DFT results

Task: estimate the r²SCAN result for a (11$\bar{2}$0) slab of rhombohedral YAlO$_{3}$ [R$\bar{3}$c].
Answer: surface energy 1.52 J/m²

Task: estimate the r²SCAN+rVV10 result for a (101) slab of tetragonal Cu$_{2}$BeSiTe$_{4}$ [I$\bar{4}$].
Answer: surface energy 0.58 J/m²

Q: What does PBEsol give for a (001) slab of monoclinic Ta$_{3}$AlSi$_{5}$ [C2]?
A: The surface energy is 2.51 J/m².

Q: What does r²SCAN give for the (001) surface of Ni11Pd6Au4 [C2/m]?
A: The surface energy is 0.83 J/m².

Task: estimate the r²SCAN result for a (001) slab of orthorhombic Hf$_{4}$Ta$_{2}$TlPbB$_{8}$ [Imm2].
Answer: surface energy 0.51 J/m²

Q: What does r²SCAN+D4 give for the (0001) surface of La4SeSI4 [R-3m]?
A: The surface energy is 0.08 J/m².

Q: What does r²SCAN give for a (111) slab of triclinic Cs$_{2}$PbTe$_{2}$ [P$\bar{1}$]?
A: The surface energy is 0.12 J/m².

Task: estimate the r²SCAN result for a (0001) slab of rhombohedral Ta$_{2}$VCdP$_{2}$S$_{2}$ [R$\bar{3}$m].
Answer: surface energy 0.23 J/m²